Simulation summary

Q: What does BEEF-vdW give for Vac_Mo^{0} (site 1 of 2) in WMo2VTe8 in P3m1, #156 (supercell size: 36 atoms, reference: pure elements) (remark: doubtful: it includes the strain energy of another functional's geometry)?
A: The formation energy is 3.39 eV.

Task: estimate the DFT-r2SCAN result for V_Zn^{0} (site 5 of 5) in Ca2PdZn7 in P-4m2, #115 (supercell size: 30 atoms, reference: pure elements) (remark: doubtful).
Answer: formation energy 0.83 eV

Task: estimate the DFT-PBEsol result for Cu_Fe^{0} in Hf3Fe2Cu in P4/mmm, #123 (supercell size: 24 atoms, reference: pure elements).
Answer: formation energy 0.63 eV

Task: estimate the optB88-vdW result for As_Te^{0} in IrAsTe in P2_1/c, #14 (supercell size: 24 atoms, reference: pure elements) (remark: doubtful: it includes the strain energy of another functional's geometry).
Answer: formation energy 0.05 eV

Task: estimate the rVV10 result for V_As^{0} (site 2 of 2) in AsSeS in P1, #1 (supercell size: 36 atoms, reference: pure elements) (remark: doubtful).
Answer: formation energy 1.03 eV

Q: What does DFT-PBEsol give for a neutral Ti vacancy (site 6 of 7) in WTi7Si5Ge3 in Pm (32-atom cell, from the pure elements)?
A: The formation energy is 2.31 eV.

Task: estimate the r2SCAN-L result for Se_S^{0} in MoVS2Se2 in P-6m2, #187 (supercell size: 24 atoms, reference: pure elements) (remark: doubtful: it includes the strain energy of another functional's geometry).
Answer: formation energy 0.33 eV

Task: estimate the DFT-PBEsol result for V_Si^{0} in Li4Sr3Si2N6 in C2/m, #12 (supercell size: 45 atoms, reference: pure elements).
Answer: formation energy 9.79 eV